First-principles data

formula & symmetry & system & theory & remark & result \\
\hline
zinc blende ZnS & - & interstitial boron diffusion, 3+ charge state & HSE & this method missed its lab check & 3D migration barrier 1.30 eV \\
AgInSeS & I-42d & random alloy & HSE & - & theoretical band gap with SOC 1.18 eV; theoretical bandgap bowing coefficient b 0.00 eV \\
Li2Ba2SbAs & P-6m2 & Ba vacancy & HSE & - & trap level E$_t$ − E$_v$ (−/2−) 0.36 eV; trap depth E$_c$ − E$_t$ (−/2−) 0.98 eV \\
Ca$_2$Ge$_3$O$_8$ & C2/m, monoclinic & (100) facet, terminated by Ca over 4 O & r²SCAN & - & outward relaxation of surface Ca atoms relative to the slab center -0.33 Å \\
Ti$_6$Sn$_2$O & P-3m1, trigonal & (10-10) facet, terminated by TiSn over 2 Ti & r²SCAN & - & E$_{surf}$ 1.5 J/m² \\
KLi2AsSe4 & I-42m & Ba on K's site, in the growth that favours it most & r2SCAN+rVV10 with HSE06 band edges & further charges may be stable & ΔH$_f$ (E$_F$ = E$_{VBM}$ + E$_g$/2) 0.10 eV \\
Cs4Zn3F10 & Cmce & (001) surface, ending in half a plane of F over Zn & r²SCAN & - & E$_{surf}$ 0.3 J/m² \\
Cr$_3$C & Pnma, orthorhombic & manganese dissolved at low concentration & r²SCAN & it replaces Cr & ΔH$_{soln}$ (at solute saturation) 0.00 eV; ΔV 0.9 Å³ per solute atom; magnetic moment of the solute atom 2.5 μ_B \\